compound  theory  remark  desorption rate constant at 200 °C, log10(k/s⁻¹)  desorption rate constant at 300 °C, log10(k/s⁻¹)  desorption rate constant at 400 °C, log10(k/s⁻¹)
O2–NiSi(010) adsorption system (nickel/silicon surface termination, Miller indices in the b < a < c setting)  detailed balance with unit sticking on RPBE//rev-vdW-DF2  the same calculation in rev-vdW-DF2 missed its lab check on binding energies; some starts fell apart, so it may be short-lived  -10.4  -5.7  -2.5
CH3CHNCH3* on Al/Rh-terminated RhAl(110)  detailed balance with unit sticking on optB88-vdW//rev-vdW-DF2  the same calculation in rev-vdW-DF2 missed its lab check on binding energies  6.8  8.8  10.1
cyclo-CH(CH3)CH2CH2CH2CH2 adsorbed on Ir(111)  detailed balance with unit sticking on r2SCAN+rVV10//rev-vdW-DF2  the same calculation in rev-vdW-DF2 missed its lab check on binding energies  6.0  7.9  9.2
SiH2F2 adsorbed on Si-terminated TaSi2(10-12)  detailed balance with unit sticking on r2SCAN+rVV10//rev-vdW-DF2  the same calculation in rev-vdW-DF2 missed its lab check on binding energies  7.3  9.0  10.1
SiCl2(CH3)2 adsorbed on Cu(111)  detailed balance with unit sticking on optB88-vdW//rev-vdW-DF2  the same calculation in rev-vdW-DF2 missed its lab check on binding energies  10.8  11.6  12.2
HCN adsorbed on Si-terminated NbSi2(10-12)  detailed balance with unit sticking on r2SCAN+rVV10//rev-vdW-DF2  the same calculation in rev-vdW-DF2 missed its lab check on binding energies  -6.4  -2.3  0.6
SiH2Cl2 adsorbed on Ru/Si-terminated CsCl-type RuSi(110)  detailed balance with unit sticking on rev-vdW-DF2  this method missed its lab check on binding energies; some starts fell apart, so it may be short-lived  -1.0  2.0  4.2
Si(CH3)3(OH) on Ru(0001)  detailed balance with unit sticking on optB88-vdW//rev-vdW-DF2  the same calculation in rev-vdW-DF2 missed its lab check on binding energies  6.6  8.3  9.4